Simulation summary

| Crystal | Symmetry | Case | Method | Remark | Result |
|---|---|---|---|---|---|
| zinc-blende-phase GaN alloyed with P on 4.17% of the anion sublattice | - | Ga48P2N46 periodic cell, no epitaxial constraint, relaxed lattice | r2SCAN+rVV10 | not checked against measurements | energy relative to the wurtzite phase 12.5 meV per formula unit |
| cubic diamond (C) | - | S at a substitutional site, spin-polarized, total moment 0 μB at charge state 0 and 1 μB at charge state -1 | HSE06 | - | transition level above valence band (0/-1) 5.21 eV; transition level below conduction band (0/-1) 0.08 eV |
| near-interfacial H_i defect in the SiO2-on-4H-SiC(1-100) structure | - | 1.7 Å inward from interface 1 in amorphous SiO2, bonded to 1 O at q = +1 and to 1 O at q = -1, Fermi level at 4H-SiC VBM, chemical potentials from H2 molecules | HSE06 | one site in one model; its rebonding leaves an atom further out short of a bond; involves a charge that breaks a bond of the interface's own; the H stays a proton, with its electrons on the stack's own atoms; not checked against measurements | formation energy (charge 0) 0.10 eV; formation energy (charge -1) 2.06 eV |
| quartz (SiO2) | P3221, #154 | C dopant on a Si site neighboring a missing O atom, spin magnetic moments of 1 and 0 μB in charge states +1 and 0, respectively, metastable in charge state 0 | r2SCAN | one charge is never the lowest (negative U); one vibration describes it poorly; from an extrapolated curve; such barriers missed their lab check, and real ones can be far lower | classical capture barrier from the configuration-coordinate curves (hole capture at charge 0) 0.07 eV; Marcus capture barrier (hole capture at charge 0) 0.01 eV |
| MgO | Fm-3m, #225 | Sc dopant on a Mg site neighboring a H interstitial defect, charge +1, spin 1/2, about C3v symmetry, nucleus: Mg with 1 H at 1.88 Å and 6 O at 2.04 to 2.24 Å, 1.88 Å from the atom with the most spin, mean of 3 alike | r2SCAN on HSE06 geometries | this charge is never the stable one; the isotropic part lacks core polarization | isotropic ²⁵Mg hyperfine coupling a 2.07 MHz; axial ²⁵Mg hyperfine coupling b (A∥ = a + 2b) -0.47 MHz |
| the reaction SiH2I2* → SiH2I* + I* on Co/Si-terminated CoSi(100) precovered with 1.9 (EtCp) per nm² | - | 1.56 nm² cell | harmonic transition-state theory on RPBE//rev-vdW-DF2 | it may split as it lands; the barrier may be too low, as DFT didn't follow the whole path | log10 of the forward rate constant in s⁻¹ (200 °C) 4.4; log10 of the forward rate constant in s⁻¹ (300 °C) 5.9; log10 of the forward rate constant in s⁻¹ (400 °C) 6.9 |
| bare Si(100), with buckled dimers (p(2×2)) | - | band of the rock of CH3 bonded to N (the 3rd highest in wavenumber of 3 such; 2 modes per cell) at the reacting site after the step SiMe3(NMe2) → SiMe3* + NMe2*, 1.2 nm² cell | r2SCAN+rVV10 | not checked against measurements; the product may have lower forms | infrared intensity (per cell, field normal to the surface) 0.4 km/mol |
| a-InGaZnO (In:Ga:Zn = 3:1:2) | - | H on metal at interstitial H (charge -1) | HSE06 on r2SCAN geometries | such values missed their lab check, which had only other elements; a learned potential made the glass; some sites aren't minima in HSE06; some sites include a lasting rearrangement of the glass; most sites probably have a lower form | size of the quadrupole coupling C_Q of ²H (mean over the 10 sites where it's bonded to 1 In and 1 Zn) 0.053 MHz; size of the quadrupole coupling C_Q of ²H (mean over the 3 sites where it's bonded to 2 Zn) 0.066 MHz |
| bixbyite In2O3 | - | F interstitial defect neighboring a H interstitial defect, spin-polarized, total moment 1 μB at charge state +1 and 0 μB at charge state 0 | DD-r2SCAN + one-dimensional multiphonon theory with HSE06 coupling | the host also self-traps holes; from an extrapolated curve; such values missed their lab check badly, and real capture can be far faster | direct multiphonon capture cross-section at 300 K (hole capture at charge 0) 8.4e-15 cm² |
| gas-phase ligand exchange Sc(acac)3 + AlH3 → ScH(acac)2 + AlH2(acac) | - | acac: acetylacetonate | ωB97M-V//ωB97X-D3(BJ) | not checked against measurements | reaction enthalpy at 298 K -9.6 kJ/mol; Gibbs energy of reaction at 100 °C and 1 bar -19.4 kJ/mol; Gibbs energy of reaction at 200 °C and 1 bar -22.7 kJ/mol; Gibbs energy of reaction at 300 °C and 1 bar -26.0 kJ/mol; Gibbs energy of reaction at 400 °C and 1 bar -29.4 kJ/mol |
| 5-layer stack of InSe in AbbA BccB CaaC BccB AbbA stacking | - | atomic planes listed from the bottom, A/B/C for anions and a/b/c for cations | optB86b-vdW | not checked against measurements | valence band maximum relative to the vacuum above -5.553 eV; conduction band minimum relative to the vacuum above -4.964 eV |
| VSi2 | P6222, #180 | S bound to the Si vacancy, S adjacent to 5 V and 7 Si | r2SCAN | - | vibrational energy ħω of S in the fixed host (lowest of three modes) 33 meV; vibrational energy ħω of S in the fixed host (middle of three modes) 34 meV; vibrational energy ħω of S in the fixed host (highest of three modes) 38 meV |
| monoclinic Ga2O3 | - | Fe dopant on a Ga site neighboring a Hf dopant on a Ga site, charge +1, spin 5/2, on the Ga site with 6 O at a mean 2.00 Å and the Ga site with 6 O at a mean 2.00 Å, about C1 symmetry, nucleus: Fe with 6 O at 1.92 to 2.18 Å, part of the defect and with the most spin | HSE06 | - | net spin on the atom (in its Voronoi cell) 4.305 electrons; net s spin on the atom (in its PAW sphere) 0.012 electrons; net p spin on the atom (in its PAW sphere) 0.021 electrons; net d spin on the atom (in its PAW sphere) 4.234 electrons |
| the reaction NH3* → NH2* + H* on Rh(211) precovered with 9.4 NH per nm² | - | 1.07 nm² cell | RPBE//rev-vdW-DF2 | it binds differently on the clean surface | energy of the transition state less that on the clean surface, both relative to the gas 0.98 eV |
| V_O containing one H in amorphous In_2Ga_1Zn_1O_x | - | site-averaged value | r2SCAN + transition-state theory | a learned potential made the glass; not checked against measurements | log10 of the lowest-barrier hop's rate per second (charge +1, H moves among the metals, at 100 °C) -9.1; log10 of the lowest-barrier hop's rate per second (charge +1, H moves among the metals, at 250 °C) -2.7; log10 of the lowest-barrier hop's rate per second (charge +1, H moves among the metals, at 400 °C) 0.9 |
| a-InGaZnO (In:Ga:Zn = 2:3:1) | - | Zn atom (bonded to 4 O; to 5 O without the defect; 2.26 Å from the defect) at an O vacancy (charge +2; the missing O was bonded to 2 In and 2 Zn; nearest metals In at 1.8 Å, Zn at 2.0 Å, Zn at 2.3 Å, In at 3.0 Å and Ga at 3.3 Å) | r2SCAN | such values missed their lab check; a learned potential made the glass | quadrupole coupling C_Q of ⁶⁷Zn 47.5 MHz; field-gradient asymmetry η 0.33 |
| bare Ta(110) | - | ordered monolayer of the carboxylic acid C12H22O2 (R-COOH → RCOO* + ½ H2, R = undec-10-enyl), 4.35 molecules per nm², 1 per cell | optB88-vdW on rev-vdW-DF2 geometries | this kind of calculation missed its lab check; such changes were mostly too negative; noisy by about 0.05 eV; a carboxylate has bent over, and binds through its carbon too | change in work function on coating -1.19 eV |
| platinum at the coincidence-lattice interface of ruthenium (0001) with the titanium-terminated (111) face of TiN | - | one solute per 1.01 nm² of interface, lattice-matched at 16:13 surface cells with a 13.9° twist, mismatch strain of 0.3% and 0.3% taken up by TiN | PBEsol | not checked against measurements; an idealized interface, with no sites tried inside the TiN | segregation energy from a substitutional site in bulk Ru (negative if bound) (most stable site) -0.66 eV |
| (2×1)-reconstructed Si0.5Ge0.5(100) surface with each dimer atom terminated by one chlorine atom | - | etch step H(g) → H (on the site's neighbour Ge), with the surface's Si-Ge parted (the first reaction of H• near the Si-Ge back bond of (*Ge)2SiCl2; once the site has reacted with 1 Cl2), near the site: one Ge that starts bonded to Si at 2.37, Si at 2.39, Si at 2.42 and Ge at 2.47 Å, 1.22 nm² cell | r2SCAN+rVV10 | includes the strain of a crowded layer; one random arrangement of the alloy; the saddle may be that of another motion | zero-point correction to the activation barrier (from the adsorbed state) 0.01 eV; zero-point correction to the transition-state energy (relative to the separated reactants) 0.04 eV |
| Si3H8* → SiH3SiH2* + SiH3* on Si-terminated CoSi2(111) with 6.3 CH2CHCH2 nm⁻² preadsorbed | - | 1.12 nm² of surface per periodic cell | r2SCAN+rVV10//rev-vdW-DF2 | the same calculation in rev-vdW-DF2 missed its lab check on clean surfaces' barriers; the surface itself rearranges; the layer rearranges into a higher form than its reference, and a lower one may exist; the search may have missed a lower arrangement of the layer; no saddle, and the path may rise further | energy of the proposed path's top above the separately adsorbed products 1.50 eV |
| RuAl | Pm-3m | S on Al's site near Al on Ru's site | r2SCAN | not checked against measurements; may not be converged with the cell's size | formation energy relative to that of S on Ru's site -0.45 eV |
| Fe_3 on clean GaAs(110) | - | putative global minimum, unreacted with the surface | PBEsol | the same calculation in r2SCAN+rVV10 missed its lab check; rests on an intact structure that is metastable against reacting with the surface; its magnetic state differs between methods | binding energy per atom against isolated adatoms (positive if bound) 0.81 eV; energy per atom relative to the bulk metal 1.34 eV; binding energy per atom against free atoms (positive if bound) 4.32 eV |
| fluorinated α-Al2O3(0001), with 15.3 F per nm² | - | ligand transfer F* + AlCl2(CH3) → Cl* + AlFCl(CH3), which hands Cl to a top Al atom (originally bonded to 3 O and 3 F), 1.37 nm² cell | ωB97M-V//r2SCAN+rVV10 | not checked against measurements | adsorption energy before reaction (negative if bound) -0.42 eV; reaction energy (from the separated reactants to the separated products, in the surface's lowest form found) 0.83 eV |
| near-interfacial O_i defect in the SiO2-on-Si(001) structure (model #3) | - | distance 2.4 Å into a-SiO2 from interface 1, bonding: 2 Si (charge 0), 2 Si (charge -2), EF = VBM of Si, referenced to O2 molecules | HISS | one site in one model; the defect moves or rebonds away from this site; not checked against measurements | formation energy (charge 0) 1.21 eV |
| 4H-SiC | P63mc, #186 | interstitial C neighboring an O interstitial defect, 4H structure, charge state -2, at the carbon site coordinated by 4 silicon atoms at 1.88 to 1.90 Å | r2SCAN | such values missed their lab check | initial-state C 1s binding-energy shift from the perfect crystal (one atom 3.1 Å from the defect's centre) -1.03 eV; initial-state C 1s binding-energy shift from the perfect crystal (one atom 3.4 Å from the defect's centre) -0.63 eV |
| WF6* dissociation into WF5* and F* on the Si-terminated (112) surface of tetragonal WSi2 with 6.4 preadsorbed Cl atoms per nm² | - | 1.24 nm² of surface per periodic cell | harmonic transition-state theory on RPBE//rev-vdW-DF2 | the layer has a lower arrangement that the search missed; the surface itself rearranges; may include a further rebuilding of the surface; may be too fast, as any rise to the separated fragments isn't counted | log10 of the reaction probability per collision from the gas (300 °C, if the layer doesn't block it) -11.3 |
| Ge(100)-(2×1), with one H on each dimer atom | - | reaction Ge-H* + ZrCl4 → Ge-ZrCl3* + HCl (ligand exchange on a hydrogen-ended surface), 1.28 nm² cell | rev-vdW-DF2//r2SCAN+rVV10 | not checked against measurements | adsorption energy before reaction (negative if bound) -0.48 eV; reaction energy (from the separated reactants to the separated products) 1.03 eV; reaction energy (from the separated reactants to the adsorbed products, before desorption) 0.66 eV; desorption energy of the gaseous product 0.37 eV |
| reaction Ir(EtCp)(CO)2* → Ir(EtCp)(CO)* + CO* on Ir(111) precovered with 5.6 NH per nm² | - | 1.61 nm² of surface per periodic cell | rev-vdW-DF2 | this method missed its lab check on clean surfaces' barriers; the layer has a lower arrangement that the search missed; the barrier may be too high, as the path starts above the reactants' lowest state; the layer rearranges into a higher form than its reference, and a lower one may exist; the search may have missed a lower arrangement of the layer | energy of the transition state relative to the gas-phase reactant -1.61 eV |
| an extra F atom in amorphous Mo2C | - | in one cell, at the most stable site, with nearby atoms Mo 2.12, Mo 2.13, Mo 2.17, Mo 2.30 Å away, without zero-point energy | RPBE on rescaled r2SCAN geometries | not checked against measurements; a site's energy may be too low, if the glass itself settled; a most stable site has a host atom moved to another place, and a lower one may have been missed; a learned potential made the glass | solution energy at the most stable site (per atom, from F2 gas) -0.91 eV |
| additional Cl atom in a-Mo2C | - | in one cell, at the most stable site, with nearby atoms Mo 2.34, Mo 2.41, Mo 2.44, Mo 2.54, Mo 2.70, Mo 2.95, Mo 2.99 Å away | r2SCAN | a most stable site has a host atom moved to another place, and a lower one may have been missed; a learned potential made the glass | vibrational frequency of Cl in the fixed host (lowest of three modes) 213 cm⁻¹; vibrational frequency of Cl in the fixed host (middle of three modes) 256 cm⁻¹; vibrational frequency of Cl in the fixed host (highest of three modes) 352 cm⁻¹ |
| ScAl7N8 | Cm | vanadium (V, which isn't a vacancy) on Sc's site, an ordered alloy | DD-RSH-CAM | less sure for a partly filled d or f shell; this method missed its lab check | transition level above valence band (+2/+1) 1.65 eV; transition level below conduction band (+2/+1) 4.36 eV; transition level above valence band (+1/0) 2.62 eV; transition level below conduction band (+1/0) 3.38 eV; transition level above valence band (0/-1) 5.44 eV; transition level below conduction band (0/-1) 0.56 eV |
| HfO2 | Pca21, #29 | Al dopant on a Hf site neighboring a N dopant on an O site, charge state +1, total spin 1/2, O site with CN = 3 (avg. O–Hf 2.10 Å), point group ≈ C1 | PBEsol on HSE06 geometries | the electron may be partly the host's own | net spin on all the Al atoms 0.00 electrons; net spin on all the Hf atoms 0.02 electrons; net spin on all the N atoms 0.75 electrons; net spin on all the O atoms 0.24 electrons |